crystal	space group	case	method	remark	highest phonon wavenumber at q = 0 (without LO–TO splitting) [cm-1]
AuAsTe₄	C2/m, #12	-	PET-OMat-S (machine-learned potential)	without LO-TO splitting	160
BaSiF6	Fm-3m	-	PBEsol	without LO-TO splitting	699
LiTaIrAl	F4̄3m, #216	(001)-plane biaxial strain: +1.5%	r²SCAN+D3(BJ)	without LO-TO splitting	461
Y₂CoPtB	P4/mmm, #123	(110)-plane biaxial strain: +1.5%	r2SCAN	without LO-TO splitting	699
Cs₂AuBr	R3m, #160	-	PBEsol	without LO-TO splitting	79
NbRuGe	P6̄m2, #187	-	HSE12s	without LO-TO splitting	276
V₄Rh₄Ga₂BiSb	I4̄, #82	cell parameters taken from Nb₄Rh₄Ga₂BiSb	r2SCAN	without LO-TO splitting	240
LaBi₄AgS₈	R3m, #160	cell parameters taken from LaIn₄AgS₈	PBEsol	without LO-TO splitting	368